ScHfN$_2$ [#194] was studied in PET-OMat-S (machine-learned potential), where its elastic Debye temperature equals 584.4 K.
RbAgTe [#194] was studied in PBEsol, where its elastic Debye temperature equals 176.2 K.
BaMgAu$_2$ [#166] was studied in HSE03, where its elastic Debye temperature equals 168.6 K.
Within rev-vdW-DF2, Ca3SeC3 [P-6m2] is found to have an elastic Debye temperature of 403.4 K.
Lu$_3$FeSb [#221] was studied in r2SCAN, where its elastic Debye temperature equals 186.9 K.
Ca2SeH2 [I4/mmm] was studied in LDA, where its elastic Debye temperature equals 420.7 K.
Within MACE-MPA-0 (machine-learned potential), LaAg$_2$Au$_2$In [#44] is found to have an elastic Debye temperature of 155.6 K.
InAs [P42/mnm] was studied in r2SCAN, where its elastic Debye temperature equals 153.1 K. In the lab, InAs (F-43m) shows a Debye temperature of 249 K (bulk value).
Within PBEsol, BaSrMgIn [#216] is found to have an elastic Debye temperature of 187.1 K.
Within MACE-MPA-0 (machine-learned potential), MnMg3Se4 [P-42m] is found to have an elastic Debye temperature of 243.5 K.
MgSc$_2$In [#63] was studied in PBEsol, where its elastic Debye temperature equals 339.8 K.
Sc2Ni2Si [Immm] was studied in PBEsol, where its elastic Debye temperature equals 410.1 K.
Hf$_2$WIn [#123] was studied in r2SCAN, where its elastic Debye temperature equals 273.0 K.
Ti2PdSi2 [Immm] was studied in PBEsol, where its elastic Debye temperature equals 539.8 K.
Within PET-MAD-S 1.6 (machine-learned potential), ordered Ga$_{0.2}$Al$_{0.8}$N [#44] is found to have an elastic Debye temperature of 862.0 K.
TaTi2W3 [Amm2] was studied in HSE06, where its elastic Debye temperature equals 282.9 K.
KBe$_4$As$_3$ [#123] was studied in PBEsol, where its elastic Debye temperature equals 374.2 K.
Within PET-OMat-S (machine-learned potential), ordered Cs$_{0.75}$K$_{0.25}$H [#65] is found to have an elastic Debye temperature of 165.2 K.
ordered Cs$_{0.5}$Rb$_{1.5}$S [#115] was studied in PBEsol, where its elastic Debye temperature equals 147.8 K.
Within GAM, CdAlPSe [R3m] is found to have an elastic Debye temperature of 306.3 K.
Ba$_2$MgF$_6$ [#164] was studied in PBEsol, where its elastic Debye temperature equals 359.6 K.
InB3Sb2As2 [Amm2] was studied in MACE-MPA-0 (machine-learned potential), where its elastic Debye temperature equals 247.4 K.
YIr$_2$Sn [#139] was studied in HSE06, where its elastic Debye temperature equals 316.2 K.
Within PBEsol, Rb$_2$ZnSiTe$_4$ [#121] is found to have an elastic Debye temperature of 152.3 K.
Within vdW-DF2, ordered Mg$_{0.5}$Zn$_{0.5}$Sr [#123] is found to have an elastic Debye temperature of 204.4 K.
RuCu$_3$ [#65] was studied in HSE06, where its elastic Debye temperature equals 377.2 K.
Within HSE06, YGaN2 [P2/m] is found to have an elastic Debye temperature of 529.8 K.
La$_2$AsSe [#59] was studied in r2SCAN, where its elastic Debye temperature equals 278.1 K.
BeZn4Te5 [R3m] was studied in PBEsol, where its elastic Debye temperature equals 238.8 K.
La$_2$YGe [#123] was studied in PBEsol, where its elastic Debye temperature equals 239.0 K.
Hf$_2$WTiSi$_4$ [#25] was studied in PBEsol, where its elastic Debye temperature equals 365.8 K.
Within r2SCAN, Sc$_2$BiSbO$_8$ [#65] is found to have an elastic Debye temperature of 545.6 K.